Formula  Case  Theory  Remark  Result
aqueous cleavage of the Ti-N bond of Ti(OH)3-NHTi(OH)3 (a cluster model of the oxidised surface of a nitride of Ti) by oxalic acid  3 further explicit waters, etchant at 1 mol/L, a path on which the metal first binds the new group  ωB97M-V/C-PCM//B3LYP-D4  this method missed its lab check; the metal has fewer neighbors than in many solids, so may react far more easily than its film; the metal may hold too few waters; ωB97M-V's barriers on metals are below measured ones; forms with a further bridge, which can be much lower, were left out  Gibbs free energy of activation ΔG‡ at 25 °C for the greatest climb from the reactants or any previously reached minimum 45.8 kJ mol⁻¹; base-10 logarithm of the per-bond Eyring rate in s⁻¹ at 25 °C and an etchant concentration of 1 mol L⁻¹ 4.8
H3PO4-mediated Ga–P bond scission in the GaP model cluster Ga(OH)2(H2O)-PH2 in water  no further explicit waters, etchant at 1 mol/L, a path on which the metal first binds the new group  ωB97M-V/C-PCM//B3LYP-D4  this method missed its lab check; the metal has fewer neighbors than in many solids, so may react far more easily than its film; the metal may hold too few waters; ωB97M-V's barriers on metals are below measured ones  Gibbs free energy of activation ΔG‡ at 25 °C for the greatest climb from the reactants or any previously reached minimum 56.0 kJ mol⁻¹; base-10 logarithm of the per-bond Eyring rate in s⁻¹ at 25 °C and an etchant concentration of 1 mol L⁻¹ 3.0
hydrolytic Si–O bond scission of Si(OH)2–O in cyclic Si(OH)2O(SiH2O)4 (cluster model for SiO2), aided by NH3, in water  3 further explicit waters, etchant at 1 mol/L, associative path  r2SCAN-D4/SMD//B3LYP-D4  this method missed its lab check  Gibbs free energy of activation ΔG‡ at 25 °C for the greatest climb from the reactants or any previously reached minimum 55.9 kJ mol⁻¹; base-10 logarithm of the per-bond Eyring rate in s⁻¹ at 25 °C and an etchant concentration of 1 mol L⁻¹ 3.0
the aqueous cleavage of the Si-Ge bond of SiH2(OH)-GeH3 (a cluster model of SiGe) by water (helped by NH3)  3 further explicit waters, etchant at 1 mol/L, an alternative to the lowest path found, direct path with no adduct  ωB97M-V/SMD//B3LYP-D4  this method missed its lab check; ωB97M-V's barriers for Ge and SiGe are far above those from measured etch rates  Gibbs free energy of activation ΔG‡ at 25 °C for the greatest climb from the reactants or any previously reached minimum 49.2 kJ mol⁻¹
hydrolysis of the Ge-O bond of GeF3-OSi(OH)3 under acidic conditions with H3O⁺ in aqueous solution (cluster model of a silicate of Ge)  3 further explicit waters, etchant at 1 mol/L, associative path  ωB97M-V/C-PCM//B3LYP-D4  this method missed its lab check  Gibbs free energy of activation ΔG‡ at 25 °C for the greatest climb from the reactants or any previously reached minimum 51.1 kJ mol⁻¹; base-10 logarithm of the per-bond Eyring rate in s⁻¹ at 25 °C and an etchant concentration of 1 mol L⁻¹ 3.8
aqueous oxidation of the Si-Si bond of SiF3-SiF3 (a cluster model of silicon) by peracetic acid  3 further explicit waters, etchant at 1 mol/L, an alternative to the lowest path found, multistep oxidation  ωB97M-V/SMD//B3LYP-D4  this method missed its lab check  Gibbs free energy of activation ΔG‡ at 25 °C for the greatest climb from the reactants or any previously reached minimum 27.4 kJ mol⁻¹
Si-O bond-breaking step in wet etching of low-k OSG (modeled by the Si(CH3)(OH)2-OSi(OH)3 cluster) by H3PO4 plus H3O⁺ in water  3 further explicit waters, etchant at 1 mol/L, its parts already together, associative path  r2SCAN-D4/SMD//B3LYP-D4  this method missed its lab check  Gibbs free energy of activation ΔG‡ at 25 °C for the greatest climb from the reactants or any previously reached minimum 80.7 kJ mol⁻¹; log10(k_Eyring/s⁻¹) per bond at 25 °C with 1 mol/L pre-associated etchant -1.3
aqueous-phase hydrolysis of the Ge-O linkage by water in the Ge(OH)3-OGe(OH)3 cluster representing GeO2  2 further explicit waters, in pure water, associative path  ωB97M-V/C-PCM//B3LYP-D4  this method missed its lab check  Gibbs free energy of activation ΔG‡ at 25 °C for the greatest climb from the reactants or any previously reached minimum 67.0 kJ mol⁻¹; log10 k (Eyring, per bond, k in s⁻¹, 25 °C, pure water) 1.1
the aqueous oxidation of the Ge-Ge bond of GeH2-Ge on an edge of a ten-atom cage cut from germanium and capped with H, as on a (100) face (a cluster model of germanium) by H2O2  3 further explicit waters, etchant at 1 mol/L, one-step oxidation  r2SCAN-D4/SMD//B3LYP-D4  this method missed its lab check; B3LYP-D4 and ωB97M-V disagree, so the saddle may be misplaced; ωB97M-V's barriers for Ge and SiGe are far above those from measured etch rates  Gibbs free energy of activation ΔG‡ at 25 °C for the greatest climb from the reactants or any previously reached minimum 104.7 kJ mol⁻¹; base-10 logarithm of the per-bond Eyring rate in s⁻¹ at 25 °C and an etchant concentration of 1 mol L⁻¹ -5.5
corner-site Si(OH)-Si bond of a Si10 cluster model of H-terminated Si(111), oxidized in water by a H2O2 + HF mixture  3 further explicit waters, etchant at 1 mol/L, its parts already together, multistep oxidation  ωB97M-V/C-PCM//B3LYP-D4  this method missed its lab check  Gibbs free energy of activation ΔG‡ at 25 °C for the greatest climb from the reactants or any previously reached minimum 106.0 kJ mol⁻¹; log10(k_Eyring/s⁻¹) per bond at 25 °C with 1 mol/L pre-associated etchant -5.8
the aqueous cleavage of the Si-Ge bond of SiH-Ge at a corner of a ten-atom cage cut from silicon and capped with H, as on a (111) face, with Si elsewhere (a cluster model of SiGe) by F⁻  3 further explicit waters, etchant at 1 mol/L, an alternative to the lowest path found, associative path  ωB97M-V/C-PCM//B3LYP-D4  this method missed its lab check; rough, as a constrained structure stands in for a saddle; ωB97M-V's barriers for Ge and SiGe are far above those from measured etch rates  Gibbs free energy of activation ΔG‡ at 25 °C for the greatest climb from the reactants or any previously reached minimum 85.2 kJ mol⁻¹
aqueous reaction Si(NHSiH3)F2-NHSiH3 + HF + HCl (Si–N cleavage, silicon nitride cluster model)  3 further explicit waters, etchant at 1 mol/L, its parts already together, associative path  PBE0-D3(BJ)/SMD//B3LYP-D4  this method missed its lab check; ωB97M-V's Si-N barriers are far below those from measured etch rates  Gibbs free energy of activation ΔG‡ at 25 °C for the greatest climb from the reactants or any previously reached minimum 54.0 kJ mol⁻¹; log10(k_Eyring/s⁻¹) per bond at 25 °C with 1 mol/L pre-associated etchant 3.3
HF-promoted Si–N hydrolysis of the silicon nitride model cluster Si(NH2)3-NH2 in water  3 further explicit waters, etchant at 1 mol/L, associative path  PBE0-D3(BJ)/SMD//B3LYP-D4  this method missed its lab check; another of the molecules may react from a side branch more easily; ωB97M-V's Si-N barriers are far below those from measured etch rates  Gibbs free energy of activation ΔG‡ at 25 °C for the greatest climb from the reactants or any previously reached minimum 40.8 kJ mol⁻¹; base-10 logarithm of the per-bond Eyring rate in s⁻¹ at 25 °C and an etchant concentration of 1 mol L⁻¹ 5.6
H3PO4-mediated Mo–O bond scission in the MoO3 model cluster MoO2(OH)-OMoO2OH in water  1 further explicit water, etchant at 1 mol/L, an alternative to the lowest path found, a path on which the metal first binds the new group  LC-ωPBE-D3(BJ)/SMD//B3LYP-D4  this method missed its lab check; the metal has fewer neighbors than in many solids, so may react far more easily than its film; the metal may hold too few waters; ωB97M-V's barriers on metals are below measured ones; forms with a further bridge, which can be much lower, were left out  Gibbs free energy of activation ΔG‡ at 25 °C for the greatest climb from the reactants or any previously reached minimum 43.2 kJ mol⁻¹
the aqueous cleavage of the Si-O bond of Si(OSiH3)3-OH (a cluster model of SiO2) by water (helped by NH4⁺)  3 further explicit waters, etchant at 1 mol/L, an alternative to the lowest path found, associative path  LC-ωPBE-D3(BJ)/SMD//B3LYP-D4  this method missed its lab check  Gibbs free energy of activation ΔG‡ at 25 °C for the greatest climb from the reactants or any previously reached minimum 93.7 kJ mol⁻¹
H3PO4(aq) cleavage of Si-O in Si(CH2OH)(OH)2-OSiH3, a model cluster for a low-k film or a monolayer of silane  3 further explicit waters, etchant at 1 mol/L, an alternative to the lowest path found, associative path  r2SCAN-D4/SMD//B3LYP-D4  this method missed its lab check  Gibbs free energy of activation ΔG‡ at 25 °C for the greatest climb from the reactants or any previously reached minimum 64.1 kJ mol⁻¹